- B2 RhAl, (221) surface: DFT (PBEsol) work function φ 4.68 eV
- Zn6Ge5SiAs12 (I-4): DFT (r2SCAN) mass per unit volume 5.21 g/cm³, energy relative to the most stable decomposition products 10 meV atom⁻¹, E_coh 3.03 eV per atom
- AlHfMo3O8 (P63mc), (10-12) surface: r²SCAN+U (remark: may be polar) surface energy σ 1.63 J/m2
- Hg2In4Pb3 (P-3m1): DFT (r2SCAN) heat of formation 0.01 eV per atom
- Ge3O3N2 (Cmc21), wavelength: 248, thickness: 2000, diameter: 50, bias: 3, gap: HSE06, bands: semilocal: a photodiode's simulation (drift-diffusion, with HSE06's gap and AMSET on r²SCAN's bands) photodiode cut-off frequency 5.46 GHz, QE at 248 nm 100 %, bandwidth-efficiency product 5.46 GHz, saturation photocurrent density 623.2 A/cm²
- YAgSe2 (P3m1), temperature: 900, bands: hse06, carriers: holes, doping: 19: AMSET without the carriers' screening of phonons (r²SCAN's bands fitted to HSE06's, with spin-orbit coupling) p-type carrier mobility at 900 K computed with AMSET 5 cm²/(V s), AMSET hole mobility along the second-best axis at 900 K 4 cm²/(V s), polar optical phonon (POP) fraction of intrinsic hole scattering at 900 K 94 %, intrinsic hole–polar-phonon scattering rate at 900 K 360.7 per ps, hole mobility at p = 10¹⁹ cm⁻³ and 900 K (AMSET) 5 cm²/(V s), σ (p = 10¹⁹ cm⁻³, 900 K, AMSET) 8 S/cm
- Ti5ZnB3N2 (Cmcm): DFT (PBEsol) bulk modulus 216 GPa
- AlBO3 (C2/m): DFT (r2SCAN) ε_elec from r2SCAN 3.08
- YCoGe2 (Cmcm): DFT (r2SCAN) magnetic moment per atom 0.00 μB/atom
- MgVSiO4 (Imma): r²SCAN+U bulk modulus 179 GPa
- LiPtAl2 (Fm-3m), (331) surface: DFT (r2SCAN) work function φ 3.72 eV
- Ca2Ni9Ga8 (R-3m): DFT (r2SCAN) magnetic moment per atom 0.00 μB/atom
- Sc4PdAu5 (P4/mmm): DFT (r2SCAN) mass per unit volume 11.40 g/cm³, energy relative to the most stable decomposition products 14 meV atom⁻¹, E_coh 4.60 eV per atom, total DOS at the Fermi energy 0.51 per eV per atom
- KPbSb (Pnma): DFT (r2SCAN) bulk modulus 13 GPa
- Cs2Au3Br (P-3m1), (11-24) surface: r²SCAN+rVV10 work function φ 2.69 eV
- Zn2AsN3 (Cmc21): r²SCAN+rVV10 heat of formation -0.15 eV per atom